DFT results

formula	space group	theory	result
orthorhombic NaSrMg2F7	Imma	r2SCAN shifted to the HSE06 gap	refractive index at 589 nm (along a) 1.40; refractive index at 589 nm (along b) 1.40; refractive index at 589 nm (along c) 1.39
orthorhombic Cs2KNpO5	Immm	r2SCAN shifted to the HSE06 gap	refractive index at 589 nm (along a) 1.92; refractive index at 589 nm (along b) 1.91; refractive index at 589 nm (along c) 1.94
monoclinic Ca2ScOsO6	P2_1/c	r2SCAN shifted to the HSE06 gap	refractive index at 589 nm (at 14° from a) 2.32; refractive index at 589 nm (along b) 2.35; refractive index at 589 nm (at 21° from c) 2.43
monoclinic SrLaCuRuO6	Pc	r2SCAN shifted to the HSE06 gap	refractive index at 589 nm (nearly perpendicular to the ab plane) 2.78; refractive index at 589 nm (at 3° from a) 2.96; refractive index at 589 nm (along b) 3.04
V2O2(OH)3	Cm	r2SCAN+U+rVV10 shifted to the HSE06 gap	refractive index at 589 nm (at 23° from c) 1.94; refractive index at 589 nm (along b) 2.05; refractive index at 589 nm (at 13° from a) 3.19
rhombohedral LaGdN2	R-3m	r2SCAN shifted to the HSE06 gap	refractive index at 589 nm (across c) 2.58; refractive index at 589 nm (along c) 2.76
triclinic C18H30O2	P-1	r2SCAN+rVV10 shifted to the HSE06 gap	refractive index at 589 nm (at 54° from a) 1.57; refractive index at 589 nm (at 46° from c) 1.73; refractive index at 589 nm (at 49° from a) 1.77
monoclinic Li2CuBr4	C2/m	r2SCAN shifted to the HSE06 gap	refractive index at 589 nm (at 41° from c) 1.90; refractive index at 589 nm (along b) 2.32; refractive index at 589 nm (at 44° from a) 2.38
monoclinic Cu5SnO4(BO3)2	P2_1/c	r2SCAN shifted to the HSE06 gap	refractive index at 589 nm (at 10° from a) 1.93; refractive index at 589 nm (along b) 2.15; refractive index at 589 nm (at 14° from c) 2.15
orthorhombic CsPaWO6	Imma	r2SCAN shifted to the HSE06 gap	refractive index at 589 nm (along a) 2.12; refractive index at 589 nm (along b) 2.13; refractive index at 589 nm (along c) 2.12
orthorhombic CsTlCuF6	Imma	r2SCAN shifted to the HSE06 gap	refractive index at 589 nm (along a) 1.62; refractive index at 589 nm (along b) 1.56; refractive index at 589 nm (along c) 1.59
brownmillerite Sr2ScGaO5	-	r2SCAN shifted to the HSE06 gap	refractive index at 589 nm (along a) 1.87; refractive index at 589 nm (along b) 1.90; refractive index at 589 nm (along c) 1.88
rhombohedral Ba4RhO6	R-3c	r2SCAN shifted to the HSE06 gap	refractive index at 589 nm (across c) 1.85; refractive index at 589 nm (along c) 1.81
monoclinic NaMgBO3	C2/c	r2SCAN shifted to the HSE06 gap	refractive index at 589 nm (at 34° from c) 1.57; refractive index at 589 nm (along b) 1.62; refractive index at 589 nm (at 24° from a) 1.63
rhombohedral Cm2H4Se	R-3m	r2SCAN shifted to the HSE06 gap	refractive index at 589 nm (across c) 3.25; refractive index at 589 nm (along c) 2.89
tetragonal NiAsO4	I4_1md	r2SCAN+U shifted to the HSE06 gap	refractive index at 589 nm (across c) 4.09; refractive index at 589 nm (along c) 4.25
Ba2Mg2CuP3	P63/mmc	r2SCAN shifted to the HSE06 gap	refractive index at 589 nm (across c) 3.81; refractive index at 589 nm (along c) 3.38
triclinic MnN2S2	P-1	r2SCAN+rVV10 shifted to the HSE06 gap	refractive index at 589 nm (at 34° from c) 2.62; refractive index at 589 nm (at 30° from a) 2.73; refractive index at 589 nm (at 6° from b) 3.54
monoclinic PtS2Cl8	P2_1/c	r2SCAN+rVV10 shifted to the HSE06 gap	refractive index at 589 nm (at 6° from a) 2.27; refractive index at 589 nm (along b) 2.40; refractive index at 589 nm (nearly perpendicular to the ab plane) 2.40
La(SeO4)F	C2/m	r2SCAN shifted to the HSE06 gap	refractive index at 589 nm (along b) 1.64; refractive index at 589 nm (perpendicular to the ab plane) 1.69; refractive index at 589 nm (along a) 1.69
hexagonal Ca6CoN5	P6_3/mcm	r2SCAN shifted to the HSE06 gap	refractive index at 589 nm (across c) 2.62; refractive index at 589 nm (along c) 2.27
tetragonal NH4AlBr4	I4_1/a	r2SCAN+rVV10 shifted to the HSE06 gap	refractive index at 589 nm (across c) 1.75; refractive index at 589 nm (along c) 1.73
K2SrCr2O8	R-3m	r2SCAN shifted to the HSE06 gap	refractive index at 589 nm (across c) 2.01; refractive index at 589 nm (along c) 2.00
Lu6WO12	R-3	r2SCAN shifted to the HSE06 gap	refractive index at 589 nm (across c) 2.11; refractive index at 589 nm (along c) 2.07
monoclinic CaSeO3	P2_1/c	r2SCAN shifted to the HSE06 gap	refractive index at 589 nm (at 9° from a) 1.77; refractive index at 589 nm (along b) 1.88; refractive index at 589 nm (nearly perpendicular to the ab plane) 1.93
monoclinic Na3Mg2SbSe6	C2/m	r2SCAN shifted to the HSE06 gap	refractive index at 589 nm (along c) 2.51; refractive index at 589 nm (along b) 2.63; refractive index at 589 nm (perpendicular to the bc plane) 2.75
hexagonal KZnP	P-6m2	r2SCAN+rVV10 shifted to the HSE06 gap	refractive index at 589 nm (across c) 3.27; refractive index at 589 nm (along c) 2.25
monoclinic ordered Ta0.25Nb0.75Se2	Pm	r2SCAN+rVV10 shifted to the HSE06 gap	refractive index at 589 nm (perpendicular to the ab plane) 2.81; refractive index at 589 nm (along a) 3.00; refractive index at 589 nm (along b) 3.40
tetragonal Li2U3V2O15	I4_1/amd	r2SCAN shifted to the HSE06 gap	refractive index at 589 nm (across c) 1.96; refractive index at 589 nm (along c) 2.06
monoclinic BaTa2N4	Cc	r2SCAN shifted to the HSE06 gap	refractive index at 589 nm (at 17° from a) 2.31; refractive index at 589 nm (along b) 2.40; refractive index at 589 nm (at 59° from c) 2.43
orthorhombic Cr(SH)S	Pnma	r2SCAN shifted to the HSE06 gap	refractive index at 589 nm (along a) 3.37; refractive index at 589 nm (along b) 3.40; refractive index at 589 nm (along c) 3.29
rhombohedral LuCu3S3	R-3	r2SCAN shifted to the HSE06 gap	refractive index at 589 nm (across c) 3.01; refractive index at 589 nm (along c) 3.18